compound; symmetry; system; method; remark; result
C4 Na3 S1; #71; -; anisotropic Eliashberg theory in r2SCAN; -; T_c (anisotropic Eliashberg, r2SCAN) 8.9 K
Cl2 Hg2 In4 O2 S4 Se1; #6; -; r2SCAN+rVV10, for its lowest face; -; surface energy 0.11 J/m^2
Cu2 Mo1 O4; #13; temperature: 300; derived from AMSET without the carriers' screening of phonons (r2SCAN's bands fitted to HSE06's, with spin-orbit coupling), and from the phonons' Boltzmann equation (r2SCAN+U); -; peak n-type ZT at 900 K with the lattice thermal conductivity scaled from 300 K 0.55
B1 Be1 Zr1; #187; -; r²SCAN; -; compression modulus 177 GPa
Ag1 La1 O6 Ti2 (010) surface; #7; -; r²SCAN; -; surface energy per unit area 1.86 J/m^2
MnRh2O4; Fd-3m; wavelength: 193; HSE06; -; "n(193 nm, HSE06) 2.48; HSE06 birefringence at 193 nm 0.000"
As1 S4 Zr6; #12; -; r²SCAN; the magnetic order is undecided; net magnetic moment μ 0.07 μB per atom
Bi1 O9 V3; #12; -; r2SCAN+rVV10; -; enthalpy of formation -2.32 eV atom⁻¹
Po1 Te1; #63; -; rev-vdW-DF2; -; enthalpy of formation 0.01 eV atom⁻¹
ordered VGe0.5Si1.5; #99; -; r²SCAN; -; net magnetic moment μ 0.00 μB per atom
Cd2 Ga1 Mg5 (001) surface; #140; -; r²SCAN; -; electron work function 3.83 eV
Mn5 Sn7 (312) surface; #107; -; r²SCAN; -; surface energy per unit area 0.76 J/m^2
Ag8 Si2 Zn3; #217; -; r²SCAN; -; V/N 16.4 Å³/atom
As1 B2 P1; #122; -; r²SCAN; -; calculated electronic band gap 1.36 eV
As1 Ca2 Na1 Ni2 O12 V2; #14; -; r2SCAN+U; -; compression modulus 93 GPa
Bi2 F12 Hg4 Ta1; #1; -; r2SCAN+rVV10; -; "mass density 8.01 g/cc; decomposition energy ΔE_d (compound minus competing phases) 43 meV per atom; cohesive energy per atom 3.78 eV atom⁻¹; density of states at the Fermi energy 0.06 per eV per atom"
Mg3H4O; P-3m1; -; r2SCAN+rVV10; -; V/N 10.5 Å³/atom
Ge1 Sb2 (01-13) surface; #164; -; r2SCAN+rVV10; -; surface energy per unit area 0.51 J/m^2
B4 Sc5 Tc3; #47; -; r²SCAN; -; "maximum local magnetic moment 0.69 μB; μ_0M 0.00 T; abs((N_↑ − N_↓)/(N_↑ + N_↓)) at E_F 0.00 %; energy of the lowest non-ferromagnetic order relative to the ferromagnetic state -4 meV per magnetic atom"
C1 Hf2 Tl1; #166; -; r²SCAN; -; "phonon-limited electrical resistivity at 300 K in the lowest-resistivity direction 8.84 μΩ-cm; ρ_max/ρ_min over crystal directions 4.13; Ziman resistivity ρ_e-ph at T = 77 K (r²SCAN) 1.95 μΩ-cm; r2SCAN relative temperature coefficient of the electron-phonon resistivity, d(ln ρ)/dT, at 300 K 0.385 % per K; Drude relaxation time at 300 K (r2SCAN) 20.3 fs; r2SCAN plasma frequency 4.51 eV"
RbAg2Au3; P6/mmm; -; r²SCAN; -; "phonon-limited electrical resistivity at 300 K in the lowest-resistivity direction 9.89 μΩ-cm; ρ_max/ρ_min over crystal directions 1.90; Ziman resistivity ρ_e-ph at T = 77 K (r²SCAN) 3.32 μΩ-cm; r2SCAN relative temperature coefficient of the electron-phonon resistivity, d(ln ρ)/dT, at 300 K 0.339 % per K; Drude relaxation time at 300 K (r2SCAN) 12.3 fs; r2SCAN plasma frequency 5.25 eV"
Gd7 Mo6 O30 Sc1; #148; temperature: 300; HSE06; without scattering by spins; "largest principal value of the lattice thermal conductivity tensor at 300 K (HSE06, phonon BTE) 1.51 W/(m·K); directionally averaged lattice thermal conductivity κ_L of the isotopically pure crystal at 300 K from the HSE06 phonon BTE 1.43 W/(m·K); lattice thermal conductivity κ_a at 300 K (Boltzmann transport, HSE06 hybrid functional) 1.38 W/(m·K); phononic thermal conductivity κ_ph parallel to the crystallographic b axis at 300 K from the BTE at the HSE06 level 1.38 W/(m·K); c-axis lattice thermal conductivity at 300 K from the Boltzmann transport equation with HSE06 1.51 W/(m·K)"
Al1 Ba2 Nd1 O5; #4; -; HSE06; 4f levels left out; calculated electronic band gap 5.37 eV
Au2 O10 Pd7; #80; -; r²SCAN; -; enthalpy of formation -0.46 eV atom⁻¹
ordered Mg0.5Zn0.5Sb2; #14; -; r2SCAN+rVV10; -; enthalpy of formation -0.09 eV atom⁻¹
Ni7Be4Zn2Si; P4/mmm; -; r²SCAN; -; "mass density 7.31 g/cc; decomposition energy ΔE_d (compound minus competing phases) 17 meV per atom; cohesive energy per atom 4.35 eV atom⁻¹; density of states at the Fermi energy 0.32 per eV per atom"
Al1 Fe1 O5 Ti1; #36; -; r2SCAN+U, Reuss's bound at 300 K; -; r2SCAN+U Reuss bulk modulus B_R at 300 K 193.4 GPa
Al3 K1 P4 Sn1; #156; -; HSE06; -; calculated smallest direct gap 2.33 eV
ReI3; R-3m; (11-20) surface; r²SCAN; -; surface energy per unit area 0.01 J/m^2
Ni4 O5 Zn1; #87; -; r2SCAN+U; -; calculated electronic band gap 3.03 eV
As3 Li5 Mg1 Zn1; #156; -; r²SCAN; -; V/N 16.7 Å³/atom
NiAlSi; F-43m; spin-orbit: if heavy; linear response in r2SCAN; -; electron-phonon coupling constant 0.37